Calculated properties

thermal ALD of Cu on Cu(111) from Cu(hfac)2, then SiH(CH3)3, doses: 10 Pa for 2 s then 100 Pa for 10 s, with 5 s purges, hfac: hexafluoroacetylacetonate
functional: a mean-field microkinetic model on r2SCAN+rVV10//rev-vdW-DF2 (worse than guessing on published processes)
remark: this model missed its lab check; the precursor already loosens a ligand as it lands; the model has no sink for the precursor's carbon, so any that stays limits growth; no growth of Cu, with solid C favoured; that may be false, as this functional puts deposition too far uphill
net Cu growth per cycle (300 °C): 0.00 atoms/nm²
net Cu growth per cycle (400 °C): 0.00 atoms/nm²